Computed values

Cs2LiInBi2 (Ibam) by r2SCAN+rVV10 → electron density-of-states effective mass 0.62 m₀, minimum directional electron effective mass 0.33 m₀, maximum directional electron effective mass 1.89 m₀, energy separation to the next conduction band at the CBM 0.13 eV, m*_DOS,h 0.65 m₀, smallest principal effective mass of holes 0.30 m₀
Lu2O2ICl (P4mm, #99) by DFT-r2SCAN → electron density-of-states effective mass 0.50 m₀, minimum directional electron effective mass 0.47 m₀, maximum directional electron effective mass 0.62 m₀, energy separation to the next conduction band at the CBM 0.86 eV, m*_DOS,h 3.71 m₀, smallest principal effective mass of holes 0.47 m₀
Li3AgS2 (Ibam, #72) by r2SCAN+rVV10 → electron density-of-states effective mass 0.67 m₀, minimum directional electron effective mass 0.42 m₀, maximum directional electron effective mass 0.44 m₀, energy separation to the next conduction band at the CBM 0.65 eV, m*_DOS,h 0.64 m₀, smallest principal effective mass of holes 0.35 m₀
1T-zirconium disulfide by r2SCAN+rVV10 → electron density-of-states effective mass 2.12 m₀, minimum directional electron effective mass 0.55 m₀, maximum directional electron effective mass 2.07 m₀, energy separation to the next conduction band at the CBM 2.35 eV, m*_DOS,h 2.90 m₀, smallest principal effective mass of holes 0.34 m₀
lithium hydroxide (P4/nmm, #129) by r2SCAN+D4 → electron density-of-states effective mass 0.68 m₀, minimum CB to CB+1 separation ΔE_min around the CBM 2.23 eV, minimum directional electron effective mass 0.68 m₀, maximum directional electron effective mass 0.72 m₀, energy separation to the next conduction band at the CBM 2.25 eV, m*_DOS,h 5.25 m₀
CaMnZnP2 (P2/m) by DFT-r2SCAN → electron density-of-states effective mass 1.71 m₀, minimum directional electron effective mass 0.27 m₀, maximum directional electron effective mass 4.05 m₀, energy separation to the next conduction band at the CBM 0.71 eV, m*_DOS,h 1.10 m₀, smallest principal effective mass of holes 0.54 m₀
Ca2PtTe2Cl4 (P-3m1) by DFT-r2SCAN → electron density-of-states effective mass 4.67 m₀, minimum directional electron effective mass 0.38 m₀, energy separation to the next conduction band at the CBM 1.11 eV, density-of-states mass md* for holes calculated with r2SCAN 3.60 m₀, smallest principal effective mass of holes 0.81 m₀, energy separation between the highest and second-highest valence bands at the VBM k-point 0.00 eV
BeGa2O4 (P21/m, #11) by DFT-r2SCAN → electron density-of-states effective mass 0.37 m₀, minimum directional electron effective mass 0.36 m₀, maximum directional electron effective mass 0.41 m₀, energy separation to the next conduction band at the CBM 2.16 eV, m*_DOS,h 6.76 m₀, smallest principal effective mass of holes 2.23 m₀
calcium cyanamide (R-3m, #166) by r2SCAN+rVV10 → electron density-of-states effective mass 0.62 m₀, minimum directional electron effective mass 0.50 m₀, maximum directional electron effective mass 0.99 m₀, energy separation to the next conduction band at the CBM 2.76 eV, m*_DOS,h 1.92 m₀, smallest principal effective mass of holes 0.59 m₀
Zn3Be2Te5 (C2, #5) by DFT-r2SCAN → electron density-of-states effective mass 0.685 m₀, minimum directional electron effective mass 0.27 m₀, maximum directional electron effective mass 1.22 m₀, energy separation to the next conduction band at the CBM 0.41 eV, m*_DOS,h 1.134 m₀, smallest principal effective mass of holes 0.465 m₀
C5H4 (C2/m, #12) by r2SCAN+rVV10 → electron density-of-states effective mass 0.90 m₀, minimum directional electron effective mass 0.36 m₀, maximum directional electron effective mass 1.88 m₀, energy separation to the next conduction band at the CBM 1.97 eV, m*_DOS,h 1.25 m₀, smallest principal effective mass of holes 0.23 m₀
GaGeP (P3m1, #156) by DFT-r2SCAN → electron density-of-states effective mass 0.31 m₀, minimum directional electron effective mass 0.13 m₀, energy separation to the next conduction band at the CBM 0.49 eV, m*_DOS,h 0.95 m₀, smallest principal effective mass of holes 0.31 m₀, energy separation between the highest and second-highest valence bands at the VBM k-point 0.00 eV
CaGe3Te4 (R3m) by r2SCAN+rVV10 → electron density-of-states effective mass 0.48 m₀, minimum directional electron effective mass 0.15 m₀, maximum directional electron effective mass 0.42 m₀, energy separation to the next conduction band at the CBM 0.00 eV, m*_DOS,h 2.82 m₀, smallest principal effective mass of holes 0.44 m₀
Ga7As5Se2I2 (Imm2) by r2SCAN+rVV10 → electron density-of-states effective mass 0.14 m₀, minimum directional electron effective mass 0.11 m₀, maximum directional electron effective mass 0.21 m₀, energy separation to the next conduction band at the CBM 0.60 eV, m*_DOS,h 1.51 m₀, smallest principal effective mass of holes 0.32 m₀
SrZnSi2O6 (C2/c, #15) by DFT-r2SCAN → electron density-of-states effective mass 0.41 m₀, minimum directional electron effective mass 0.40 m₀, maximum directional electron effective mass 0.43 m₀, energy separation to the next conduction band at the CBM 2.61 eV, m*_DOS,h 8.03 m₀, smallest principal effective mass of holes 3.88 m₀
Li6CaCd2O6 (R-3, #148) by DFT-r2SCAN → electron density-of-states effective mass 0.48 m₀, minimum directional electron effective mass 0.48 m₀, maximum directional electron effective mass 0.52 m₀, energy separation to the next conduction band at the CBM 3.47 eV, m*_DOS,h 8.88 m₀, smallest principal effective mass of holes 2.10 m₀
half-Heusler ZrRhBi by DFT-r2SCAN → electron density-of-states effective mass 3.69 m₀, electron effective mass along the lightest direction (r2SCAN) 1.31 m₀, maximum directional electron effective mass 1.31 m₀, energy separation to the next conduction band at the CBM 0.36 eV, m*_DOS,h 1.59 m₀, smallest principal effective mass of holes 0.53 m₀
Ag2S (Cmcm) by r2SCAN+rVV10 → electron density-of-states effective mass 0.431 m₀, minimum directional electron effective mass 0.14 m₀, maximum directional electron effective mass 0.909 m₀, energy separation to the next conduction band at the CBM 0.38 eV, m*_DOS,h 1.911 m₀, smallest principal effective mass of holes 0.242 m₀ [experimental value: Ag2S (α, monoclinic, P21/c): hole mass 7.8 m_e (density-of-states); Ag2S (β): electron mass 0.23 m_e]
SrBON (P21/c) by DFT-r2SCAN → electron density-of-states effective mass 0.66 m₀, minimum directional electron effective mass 0.49 m₀, maximum directional electron effective mass 0.97 m₀, energy separation to the next conduction band at the CBM 0.73 eV, m*_DOS,h 8.96 m₀, smallest principal effective mass of holes 3.82 m₀
CaSnAsBr3 (P3m1) by r2SCAN+rVV10 → electron density-of-states effective mass 0.33 m₀, minimum directional electron effective mass 0.12 m₀, maximum directional electron effective mass 5.69 m₀, energy separation to the next conduction band at the CBM 2.43 eV, m*_DOS,h 2.06 m₀, smallest principal effective mass of holes 0.49 m₀
NeAs2 (P63/mmc) by r2SCAN+D4 → electron density-of-states effective mass 1.88 m₀, minimum CB to CB+1 separation ΔE_min around the CBM 0.00 eV, minimum directional electron effective mass 0.23 m₀, maximum directional electron effective mass 3.00 m₀, energy separation to the next conduction band at the CBM 0.13 eV, m*_DOS,h 2.15 m₀
Na2Ti(BO3)2 (R-3) by DFT-r2SCAN → electron density-of-states effective mass 2.56 m₀, minimum directional electron effective mass 2.55 m₀, maximum directional electron effective mass 3.79 m₀, energy separation to the next conduction band at the CBM 0.28 eV, m*_DOS,h 23.78 m₀, smallest principal effective mass of holes 5.17 m₀
mercurous tungstate (C2/c, #15) by r2SCAN+rVV10 → electron density-of-states effective mass 1.75 m₀, minimum directional electron effective mass 0.25 m₀, maximum directional electron effective mass 2.92 m₀, energy separation to the next conduction band at the CBM 0.35 eV, m*_DOS,h 1.17 m₀, smallest principal effective mass of holes 0.40 m₀
Mn2Ga2O7 (Fd-3m) by r2SCAN+U → electron density-of-states effective mass 0.24 m₀, minimum CB to CB+1 separation ΔE_min around the CBM 1.42 eV, minimum directional electron effective mass 0.39 m₀, maximum directional electron effective mass 0.39 m₀, energy separation to the next conduction band at the CBM 1.49 eV, m*_DOS,h 4.94 m₀
scheelite-type PbThV2O8 (I-4, #82) by DFT-r2SCAN → electron density-of-states effective mass 3.09 m₀, minimum directional electron effective mass 2.76 m₀, maximum directional electron effective mass 4.19 m₀, energy separation to the next conduction band at the CBM 0.44 eV, m*_DOS,h 4.37 m₀, smallest principal effective mass of holes 1.25 m₀
NaBaSb (Pnma, #62) by r2SCAN+rVV10 → electron density-of-states effective mass 0.47 m₀, minimum directional electron effective mass 0.18 m₀, maximum directional electron effective mass 0.86 m₀, energy separation to the next conduction band at the CBM 0.46 eV, m*_DOS,h 0.91 m₀, smallest principal effective mass of holes 0.58 m₀
NaCaIBr2 (C2/m, #12) by r2SCAN+rVV10 → electron density-of-states effective mass 0.89 m₀, minimum directional electron effective mass 0.53 m₀, maximum directional electron effective mass 1.96 m₀, energy separation to the next conduction band at the CBM 0.66 eV, m*_DOS,h 18.67 m₀, smallest principal effective mass of holes 13.69 m₀
NbSCl (R3m) by r2SCAN+D4 → electron density-of-states effective mass 3.32 m₀, minimum CB to CB+1 separation ΔE_min around the CBM 0.33 eV, minimum directional electron effective mass 0.74 m₀, maximum directional electron effective mass 1.23 m₀, energy separation to the next conduction band at the CBM 0.74 eV, m*_DOS,h 0.97 m₀
CdCrS2 (I212121, #24) by DFT-r2SCAN → electron density-of-states effective mass 1.19 m₀, minimum directional electron effective mass 0.75 m₀, maximum directional electron effective mass 2.04 m₀, energy separation to the next conduction band at the CBM 0.81 eV, m*_DOS,h 0.85 m₀, smallest principal effective mass of holes 0.45 m₀
ThTeSeI2 (C2/m) by DFT-r2SCAN → electron density-of-states effective mass 2.32 m₀, minimum directional electron effective mass 0.33 m₀, maximum directional electron effective mass 3.51 m₀, energy separation to the next conduction band at the CBM 0.63 eV, density-of-states mass md* for holes calculated with r2SCAN 5.64 m₀, smallest principal effective mass of holes 1.99 m₀
Li2BaTa2O7 (I4/mmm) by DFT-r2SCAN → electron density-of-states effective mass 1.18 m₀, minimum directional electron effective mass 0.31 m₀, energy separation to the next conduction band at the CBM 0.09 eV, m*_DOS,h 3.61 m₀, smallest principal effective mass of holes 2.00 m₀, mh* along the heaviest direction 5.71 m₀
CsHgCl3 (P3221) by r2SCAN+rVV10 → electron density-of-states effective mass 0.46 m₀, minimum directional electron effective mass 0.42 m₀, maximum directional electron effective mass 0.49 m₀, energy separation to the next conduction band at the CBM 2.56 eV, m*_DOS,h 1.96 m₀, smallest principal effective mass of holes 0.87 m₀